Sr$_2$MgZr$_3$N$_6$ (strontium magnesium zirconium nitride) (C2/m, No. 12) / GGA-PBEsol (remark: doubtful: the cell and its end members may not have kept one structure) / mixing energy relative to SrZrN$_2$ and MgZrN$_2$ in the R-3m structure 65.71 meV per atom